| Compound | Symmetry | Case | Theory | Remark | Result | experiment |
|---|---|---|---|---|---|---|
| tetragonal Ga2AgW | P4/mmm | - | HSE06 hybrid DFT | - | calculated band gap 0.00 eV | - |
| orthorhombic HfSc2Te4 | Cmmm | - | DFT (PBEsol) | - | calculated band gap 0.00 eV | - |
| tetragonal BeNaSb | P4/nmm | - | r2SCAN meta-GGA | - | density 3.984 g/cm³; mean distance to the nearest neighbour 2.761 Å; lattice constant a 4.208 Å; lattice constant c 7.237 Å; mean distance from the Sb site to its 4 nearest neighbours 2.568 Å | BeNaSb (Ni2In type, P63/mmc): density = 3.71 g/cm³ (directly measured density) |
| IrNi | P4/mmm | - | optB86b-vdW | - | density of states within about 0.2 eV of the Fermi level 1.206 states/eV per atom; mean Fermi velocity 3.677 10⁵ m/s; Drude plasma energy (mean over directions) 7.154 eV; Drude plasma energy (in the basal plane) 7.362 eV; Drude plasma energy (along c) 6.720 eV; resistivity times mean free path, ρλ (mean over directions) 4.908 10⁻¹⁶ Ω m² | - |
| rhombohedral BeK2Cs2As2 | R-3m | - | r2SCAN+D3(BJ) | - | hole mass (harmonic mean over directions) 1.587 m_e | - |
| rhombohedral ZnBeSeTe | R3m | +3% uniaxial strain along [1-100] | DFT (PBEsol) | doubtful | static dielectric constant 9.8 | - |
| tetragonal SnGeO4 | I-4m2 | at 5 GPa | DFT-LDA | - | calculated smallest direct gap 2.166 eV | - |
| orthorhombic Zn2CdMgTe4 | Amm2 | - | r2SCAN+D3(BJ) | without LO-TO splitting | highest zone-center phonon 277 cm⁻¹ | - |
| LaPd5P | P4/mmm | - | PET-OMat-S (machine-learned potential) | - | shear modulus (Hill average) 35.09 GPa; Young's modulus (Hill average) 95.92 GPa; elastic constant C11 162.1 GPa; elastic constant C12 118.5 GPa; elastic constant C13 85.18 GPa; elastic constant C33 178.2 GPa | - |
| tetragonal Au2MgSr | P4/mmm | - | PET-OMat-S (machine-learned potential) | - | shear modulus (Hill average) 18.36 GPa; Young's modulus (Hill average) 49.38 GPa; elastic constant C11 65.34 GPa; elastic constant C12 46.85 GPa; elastic constant C13 39.58 GPa; elastic constant C33 99.21 GPa | - |
| orthorhombic Sn2Cu2Ni3Co | Fmmm | at 3 GPa | r2SCAN meta-GGA | - | calculated band gap 0.00 eV | - |
| monoclinic Sr2SiO4 | P21/m | at 4 GPa | DFT (PBEsol) | - | static dielectric constant 15.2 | - |
| monoclinic ThK2Cl4IBr | Cm | - | PET-OMat-S (machine-learned potential) | without LO-TO splitting | highest zone-center phonon 281 cm⁻¹ | - |
| orthorhombic Mn5Si | Cmmm | - | DFT (PBEsol) | - | longitudinal speed of sound in a polycrystal 6.969 km/s; transverse speed of sound in a polycrystal 3.405 km/s; elastic Debye temperature 518.5 K | - |
| rhombohedral Pb5S4Te | R-3m | -1% biaxial strain in the (11-20) plane | r2SCAN meta-GGA | without LO-TO splitting | highest zone-center phonon 232 cm⁻¹ | - |
| WNbGeSi3 | P4/mmm | - | DFT (PBEsol) | without LO-TO splitting | highest zone-center phonon 412 cm⁻¹ | - |